DFT results

Crystal & Case & Theory & Remark & Result \\
\hline
amorphous indium-zinc oxide (1:5 In:Zn) & Zn atom (bonded to 4 O and 1 H; to 4 O without the defect; 1.68 Å from the defect) at an O vacancy holding two H (charge 0; as two H on metals; the missing O was bonded to 4 Zn; nearest metals Zn at 1.9 Å, Zn at 1.9 Å, Zn at 2.3 Å, Zn at 2.4 Å and Zn at 3.1 Å) & LAK on r²SCAN geometries & such values missed their lab check; a learned potential made the glass & quadrupole coupling C_Q of ⁶⁷Zn 30.1 MHz \\
amorphous indium-zinc oxide (1:2 In:Zn) & Zn atom (bonded to 4 O; 3.92 Å from the defect) at interstitial H (charge +1; as a hydroxyl; nearest metals Zn at 2.4 Å, Zn at 2.5 Å, Zn at 2.6 Å, In at 2.7 Å and Zn at 3.0 Å) & r²SCAN & such values missed their lab check; a learned potential made the glass & quadrupole coupling C_Q of ⁶⁷Zn -17.7 MHz; field-gradient asymmetry η 0.27 \\
amorphous Ga-Zn oxide (Ga:Zn = 1:5) & Zn atom (bonded to 4 O; 3.43 Å from the defect) at an O vacancy holding one H (charge +1; as H on metal; the missing O was bonded to 1 Ga and 3 Zn; nearest metals Zn at 1.7 Å, Zn at 2.1 Å, Zn at 2.2 Å, Ga at 3.0 Å and Zn at 3.4 Å) & r²SCAN & such values missed their lab check; a learned potential made the glass & quadrupole coupling C_Q of ⁶⁷Zn 31.7 MHz; field-gradient asymmetry η 0.50 \\
amorphous gallium-zinc oxide (1:2 Ga:Zn) & Zn atom (bonded to 4 O; 3.65 Å from the defect) at an O vacancy (charge +2; the missing O was bonded to 4 Zn; nearest metals Zn at 2.2 Å, Zn at 2.6 Å, Zn at 2.8 Å, Ga at 3.1 Å and Zn at 3.3 Å) & HSE06 on r²SCAN geometries & such values missed their lab check; a learned potential made the glass; includes a lasting rearrangement of the glass & quadrupole coupling C_Q of ⁶⁷Zn 25.7 MHz \\
amorphous indium-zinc oxide (1:3 In:Zn) & Zn atom (bonded to 4 O; 3.21 Å from the defect) at an O vacancy holding one H (charge +1; as H on metal; the missing O was bonded to 1 In and 3 Zn; nearest metals Zn at 1.7 Å, Zn at 2.2 Å, In at 2.2 Å, Zn at 2.5 Å and Zn at 3.2 Å) & r²SCAN & such values missed their lab check; a learned potential made the glass & quadrupole coupling C_Q of ⁶⁷Zn 25.4 MHz; field-gradient asymmetry η 0.29 \\
amorphous gallium-zinc oxide (1:1 Ga:Zn) & Zn atom (bonded to 4 O at 1.93 to 2.03 Å), sample 6, generated by quenching, no defect introduced & LAK on r²SCAN geometries & such values missed their lab check; a learned potential made the glass & quadrupole coupling C_Q of ⁶⁷Zn 25.7 MHz \\